Compound & Space group & System & Functional & Remark & Result \\
\hline
BaB$_4$S$_7$ & Pmn2$_1$, No. 31 & - & r2SCAN meta-GGA & - & frequency ω of the strongest infrared-active mode 643 1/cm; intensity of the strongest infrared line 1047 km/mol; total IR intensity 5114 km/mol; highest longitudinal-optic (LO) polar mode frequency 784 1/cm \\
Sb2Te3 & P-3m1 & - & r²SCAN+rVV10 & - & mean Sb on-site force constant 70 N/m; mean Te on-site force constant 66 N/m \\
aluminum orthovanadate & I$\bar{4}$, No. 82 & free holes & r²SCAN + SOC & - & thermopower at 300 K for a doping level of 1e+18 cm⁻³ 779 μV K⁻¹; thermopower at 300 K for a doping level of 1e+19 cm⁻³ 580 μV K⁻¹; thermopower at 300 K for a doping level of 1e+20 cm⁻³ 382 μV K⁻¹; thermopower at 300 K for a doping level of 1e+21 cm⁻³ 184 μV K⁻¹ \\
IrHf$_2$ & Fd$\bar{3}$m, No. 227 & - & r2SCAN meta-GGA & - & bulk modulus B 166 GPa \\
In2Ga4O9 & P-3c1 & - & r2SCAN meta-GGA & - & ΔE$_f$ -1.96 eV/atom \\
TiBa$_2$Se$_4$ & P2$_1$/m, No. 11 & temperature: 600 K & r²SCAN+rVV10 & - & cubic force at classical thermal amplitudes (% of harmonic) 26; percent of heat-carrying phonon scattering due to four-phonon processes 21; tunnelling contribution as a percentage of thermal conductivity 33 \\
lithium scandium diphosphate & P2$_1$, No. 4 & free holes & HSE06 + SOC & The holes are so heavy that they may hop rather than move in bands, which the calculation assumes & thermopower at 900 K for a doping level of 1e+18 cm⁻³ 826 μV K⁻¹; thermopower at 900 K for a doping level of 1e+19 cm⁻³ 627 μV K⁻¹; thermopower at 900 K for a doping level of 1e+20 cm⁻³ 428 μV K⁻¹; thermopower at 900 K for a doping level of 1e+21 cm⁻³ 226 μV K⁻¹ \\
Ga$_5$CuO$_8$ & F$\bar{4}$3m, No. 216 & temperature: 600 K & r2SCAN meta-GGA & - & 50% quantile of the κ$_L$-weighted phonon frequency distribution for a 100 nm grain size 90 1/cm; 90% quantile of the κ$_L$-weighted phonon frequency distribution for a 100 nm grain size 373 1/cm \\
NH$_4$In(C$_2$O$_4$)$_2$·2H$_2$O & P6$_2$22, No. 180 & - & r²SCAN+rVV10 & - & one-dimensional r.m.s. amplitude of vibration of nitrogen atoms at 298 K 0.207 Å; one-dimensional r.m.s. amplitude of vibration of hydrogen atoms at 298 K 0.251 Å; one-dimensional r.m.s. amplitude of vibration of indium atoms at 298 K 0.117 Å; one-dimensional r.m.s. amplitude of vibration of carbon atoms at 298 K 0.128 Å; one-dimensional r.m.s. amplitude of vibration of oxygen atoms at 298 K 0.162 Å \\
GaLa$_2$SbO$_7$ & Imma, No. 74 & - & r2SCAN meta-GGA & - & one-dimensional r.m.s. amplitude of vibration of lanthanum atoms at 0 K 0.034 Å; one-dimensional r.m.s. amplitude of vibration of gallium atoms at 0 K 0.038 Å; one-dimensional r.m.s. amplitude of vibration of antimony atoms at 0 K 0.028 Å; one-dimensional r.m.s. amplitude of vibration of oxygen atoms at 0 K 0.055 Å \\
black elemental phosphorus & - & - & r²SCAN + SOC & The undoped crystal's own electrons and holes change the coefficient by 10 μV/K or more up to 10¹⁹ per cm³ at 300 K, up to 10¹⁹ at 600 K and up to 10²⁰ at 900 K, and the second set's often at heavier doping and lower temperature too. Those values, of which some even have their sign reversed, hang on the gap, and on giving electrons and holes the same relaxation time. r2SCAN can close a real gap. HSE06 gives these bands a gap of 0.41 eV & intrinsic thermopower at 300 K -1 μV K⁻¹; intrinsic thermopower at 600 K -18 μV K⁻¹; intrinsic thermopower at 900 K -36 μV K⁻¹ \\
BaCaSi & Pnma & - & r2SCAN meta-GGA & - & F$_{vib}$(50 K) 24 meV/atom; F$_{vib}$(100 K) 19 meV/atom; F$_{vib}$(200 K) -5 meV/atom; F$_{vib}$(298 K) -41 meV/atom; F$_{vib}$(600 K) -193 meV/atom; F$_{vib}$(1000 K) -455 meV/atom \\
magnesium dimolybdate & P2$_1$/c, No. 14 & - & r2SCAN meta-GGA & - & percent change in lattice parameter a per 1% change in volume 0.11; percentage b-axis strain at 1% volumetric strain 0.18; per cent change in c-axis length for a unit-cell volume change of 1 per cent 0.64 \\
BaHfSi3O9 & P-6c2 & - & r2SCAN meta-GGA & - & maximum e$_{33}$ over all directions 0.17 C/m²; highest longitudinal piezoelectric charge constant d 1.5 pC/N; max. shear d coefficient 3.1 pC/N; magnitude of the hydrostatic piezoelectric coefficient d$_h$ 0.0 pC/N; longitudinal g$_{max}$ 20.3 mV m/N; maximum k_t² 0.2 % \\
HgSrO$_2$ & R$\bar{3}$m, No. 166 & free holes & r²SCAN + SOC & - & thermopower at 900 K for a doping level of 1e+18 cm⁻³ 825 μV K⁻¹; thermopower at 900 K for a doping level of 1e+19 cm⁻³ 627 μV K⁻¹; thermopower at 900 K for a doping level of 1e+20 cm⁻³ 430 μV K⁻¹; thermopower at 900 K for a doping level of 1e+21 cm⁻³ 248 μV K⁻¹ \\
AgMg2F5 & Cmcm & - & r2SCAN meta-GGA & - & root-mean-square displacement of fluorine atoms along a at 298 K 0.116 Å; rms vibrational amplitude of F in the b direction at 298 K 0.109 Å; root mean square atomic displacement (F, ∥ c, 298 K) 0.106 Å \\
Ba2SrTe3 & P-3m1 & - & r²SCAN+rVV10 & - & one-dimensional r.m.s. amplitude of vibration of barium atoms at 0 K 0.041 Å; one-dimensional r.m.s. amplitude of vibration of strontium atoms at 0 K 0.046 Å; one-dimensional r.m.s. amplitude of vibration of tellurium atoms at 0 K 0.042 Å \\
Ca$_8$N$_4$S & F$\bar{4}$3m, No. 216 & - & r2SCAN meta-GGA & - & average frequency weighted by the Ca partial VDOS 200 1/cm; average frequency weighted by the N partial VDOS 346 1/cm; average frequency weighted by the S partial VDOS 211 1/cm \\
InMg$_2$CuSe$_4$ & Cm, No. 8 & temperature: 300 K & r²SCAN+rVV10 & - & median phonon mean free path for heat conduction 61 nm; median phonon group velocity (heat-carrying modes) 1.8 km s⁻¹; median lifetime of heat-carrying phonons 29 ps \\
KGeH & P2$_1$/m, No. 11 & - & r²SCAN+rVV10 & - & root-mean-square displacement of hydrogen atoms along a at 298 K 0.160 Å; rms vibrational amplitude of H in the b direction at 298 K 0.200 Å; root mean square atomic displacement (H, ∥ c, 298 K) 0.217 Å \\
TiLuO$_3$ perovskite & - & temperature: 300 K & r²SCAN+U & - & phonon frequency below which 50% of the heat is carried 57 1/cm; phonon frequency below which 90% of the heat is carried 305 1/cm \\
Al$_5$CuS$_8$ thiospinel & - & - & r2SCAN meta-GGA & - & frequency ω of the strongest infrared-active mode 390 1/cm; intensity of the strongest infrared line 3554 km/mol; total IR intensity 8172 km/mol; highest longitudinal-optic (LO) polar mode frequency 486 1/cm \\
ordered CdSnSb$_{0.5}$P$_{1.5}$ & C2, No. 5 & - & r²SCAN + SOC & The undoped crystal's own electrons and holes change the coefficient by 10 μV/K or more up to 10¹⁸ per cm³ at 600 K and up to 10¹⁹ at 900 K, and the second set's often at heavier doping and lower temperature too. Those values, of which some even have their sign reversed, hang on the gap, and on giving electrons and holes the same relaxation time. r2SCAN usually makes a gap too narrow. HSE06 gives these bands a gap of 0.79 eV & intrinsic conductivity normalised by the scattering time τ along the axis of highest σ at 300 K 0.00020 ×10¹⁸ per Ω m s; intrinsic conductivity normalised by the scattering time τ along the axis of highest σ at 600 K 0.043 ×10¹⁸ per Ω m s; intrinsic conductivity normalised by the scattering time τ along the axis of highest σ at 900 K 0.33 ×10¹⁸ per Ω m s; intrinsic conductivity per relaxation time σ/τ at 300 K along the second most conductive axis 0.00017 ×10¹⁸ per Ω m s; intrinsic conductivity per relaxation time σ/τ at 600 K along the second most conductive axis 0.038 ×10¹⁸ per Ω m s; intrinsic conductivity per relaxation time σ/τ at 900 K along the second most conductive axis 0.29 ×10¹⁸ per Ω m s \\
CaV$_2$O$_{10}$P$_2$ & Fdd2, No. 43 & temperature: 300 K & r²SCAN+U & - & lattice component of thermal conductivity (κ$_l$) 3.6 W/m·K; isotopically pure lattice thermal conductivity 3.6 W/m·K; lattice contribution to the thermal conductivity with 100 nm grains 2.8 W/m·K; lattice thermal diffusivity α$_L$ 1.5 mm²/s; C$_V$ per unit volume 2.48 MJ/(m³ K); anharmonic phonon linewidth as a percentage of phonon frequency (weighted by heat capacity) 2.3 \\
Cu$_4$CaAs$_2$ & R$\bar{3}$m, No. 166 & free holes & r²SCAN + SOC & The undoped crystal's own electrons and holes change the coefficient by 10 μV/K or more up to 10²¹ per cm³ at 300 K, up to 10²¹ at 600 K and up to 10²¹ at 900 K, and the second set's often at heavier doping and lower temperature too. Those values, of which some even have their sign reversed, hang on the overlap, and on giving electrons and holes the same relaxation time. r2SCAN can close a real gap. HSE06 gives these bands no gap & thermopower at 300 K for a doping level of 1e+18 cm⁻³ -10 μV K⁻¹; thermopower at 300 K for a doping level of 1e+19 cm⁻³ -10 μV K⁻¹; thermopower at 300 K for a doping level of 1e+20 cm⁻³ -11 μV K⁻¹; thermopower at 300 K for a doping level of 1e+21 cm⁻³ -15 μV K⁻¹ \\
W$_3$Ca$_2$O$_8$ & Cm, No. 8 & - & r²SCAN+U & - & spontaneous polarization P$_s$ 48.8 μC/cm²; upper bound on the polarization switching barrier 70.6 meV/atom; polar double-well depth (upper bound) 70.6 meV/atom; energy of the nonpolar reference structure relative to the polar phase 70.6 meV/atom \\
V$_2$O$_2$CN$_2$ & P$\bar{3}$m1, No. 164 & temperature: 600 K & r2SCAN meta-GGA & - & lattice contribution to the thermal conductivity along a within one grain of size 100 nm 4.3 W/m·K; intragrain lattice thermal conductivity along b for a grain size of 100 nm 4.3 W/m·K; κ$_L$ ∥ c (within one 100 nm grain) 3.7 W/m·K \\
MgCa$_2$AsP & Cmc2$_1$, No. 36 & - & r2SCAN meta-GGA & signs depend on the cell's orientation & ionic contribution to the Pockels coefficient r$_{23}$ 0.60 pm/V; ionic contribution to the Pockels coefficient r$_{42}$ 0.33 pm/V; ionic contribution to the Pockels coefficient r$_{33}$ -0.91 pm/V; ionic contribution to the Pockels coefficient r$_{13}$ 0.55 pm/V; ionic contribution to the Pockels coefficient r$_{51}$ -0.09 pm/V \\
rubidium cadmium tribromide & Pnma, No. 62 & free holes & HSE06 + SOC & - & peak relaxation-time-normalized power factor at 300 K 11 ×10¹⁰ W/(m K² s); peak relaxation-time-normalized power factor at 600 K 17 ×10¹⁰ W/(m K² s); peak relaxation-time-normalized power factor at 900 K 20 ×10¹⁰ W/(m K² s) \\
PdBaO$_3$ & P6$_3$cm, No. 185 & - & r2SCAN meta-GGA & - & one-dimensional r.m.s. amplitude of vibration of barium atoms at 0 K 0.039 Å; one-dimensional r.m.s. amplitude of vibration of palladium atoms at 0 K 0.032 Å; one-dimensional r.m.s. amplitude of vibration of oxygen atoms at 0 K 0.057 Å \\
TaZrO$_4$ & P2$_1$/c, No. 14 & - & r2SCAN meta-GGA & - & pressure shift rate of the highest-frequency vibrational mode 5.6 cm-1/GPa; Grüneisen parameter γ$_i$ of the highest-wavenumber mode 2.03; bulk modulus B 233 GPa \\
MoSc$_2$O$_6$ & P4$_2$/mnm, No. 136 & - & r2SCAN meta-GGA & - & ΔE$_f$ -3.06 eV/atom \\